DD-r2SCAN predicts that an O vacancy defect in beta-gallium sesquioxide (No. 12) (on the O site with 3 Ga neighbours at a mean 1.87 Å, net spin 1 μB at charge +1 and 0 μB at charge 0, in a metastable form at charge +1) (remark: one charge is never the lowest (negative U); from an extrapolated curve; such barriers missed their lab check, and real ones can be far lower) has a classical barrier for electron capture at charge state +1 (configuration-coordinate diagram) of 0.29 eV.

r2SCAN gives a vanadium interstitial in elemental silicon (Si) (net spin 3 μB at charge +2 and 4 μB at charge +1) (remark: this level is far from its measurements; such barriers missed their lab check, and real ones can be far lower) a classical thermal barrier for hole capture from the 1D configuration-coordinate model, starting charge state +1 of 0.42 eV and a ΔEb for h⁺ capture (Marcus), initial charge state +1 of 0.46 eV.

HISS gives Ni at the Ga position in gallium mononitride (GaN) (net spin 3 μB at charge 0 and 2 μB at charge -1) (remark: from an extrapolated curve; such barriers missed their lab check, and real ones can be far lower) a classical barrier for electron capture at charge state 0 (configuration-coordinate diagram) of 1.31 eV and a classical thermal barrier for hole capture from the 1D configuration-coordinate model, starting charge state -1 of 0.52 eV.

HISS gives substitutional Fe in diamond (carbon) (net spin 0 μB at charge 0 and 1 μB at charge -1) (remark: from an extrapolated curve; such barriers missed their lab check, and real ones can be far lower) a classical barrier for electron capture at charge state 0 (configuration-coordinate diagram) of 2.21 eV.